First-principles data

- tetragonal LuScSi in I4/mmm, No. 139: DFT-PBEsol formation energy from the elements -0.7 eV/atom
- tetragonal MgZrPd₂ in I4mm, No. 107: r2SCAN-L density of states within about 0.4 eV of the Fermi energy 0.675 states/eV per atom